At the GGA-PBE level, LaAuGe (space group P6_3mc) (remark: doubtful) shows a near-Fermi-level density of states (DOS, window half-width ≈ 0.2 eV) of 0.250 states/eV per atom.